MoZrTi₂Te₈, neutral point defect V_Ti in a sheet, simulation box of 24 atoms by HSE (remark: not the ground state) -> maximum spin magnetic moment on a single atom 1.820 μB
HfCs₂F₄Cl₂ (space group C2/m), neutral point defect V_F, simulation box of 36 atoms by r²SCAN+D3(BJ)-ATM (remark: doubtful: differences from other cells or methods may come from unequal k-meshes, smearings or other settings) -> maximum spin magnetic moment on a single atom 0.207 μB